First-principles data

Crystal & Symmetry & Case & Theory & Remark & Surface energy [J/m^2] \\
\hline
strontium yttrium fluoride (SrY2F8) & C2/m, monoclinic & (001)-oriented surface & r²SCAN & - & 0.58 \\
Li6Mg intermetallic & R-3, rhombohedral & (3-1-21)-oriented surface & r²SCAN & - & 0.57 \\
L21 Fe2VSi & - & (211)-oriented surface & r²SCAN & - & 2.72 \\
TlPr3O6 & Ia-3 & (110) surface & r²SCAN & - & 0.88 \\
zirconium tin selenide (ZrSnSe4) & P-3m1, trigonal & (01-14)-oriented surface & r²SCAN & - & 0.31 \\
strontium aluminum nitride (Sr3Al3N5) & P-1, triclinic & (10-1)-oriented surface & r²SCAN & - & 0.94 \\
MnAu2 intermetallic & I4/mmm, tetragonal & (110)-oriented surface & r²SCAN & - & 1.04 \\
SrBi2Ta2O9 & I4/mmm & (105) surface & r²SCAN & perhaps lowered by a distortion & 1.23 \\
cesium silver telluride (CsAgTe3) & C2/c, monoclinic & (001)-oriented surface & r2SCAN+rVV10 & - & 0.25 \\
SrRh2Ga3 intermetallic & Cmcm, orthorhombic & (130)-oriented surface & r²SCAN & - & 1.19 \\
lanthanum tungsten nitride (LaWN3) & R3c, rhombohedral & (11-20)-oriented surface & r2SCAN+rVV10 & - & 1.71 \\
BaSrCeZrO6 & P-1, triclinic & (001)-oriented surface & r²SCAN & - & 0.97 \\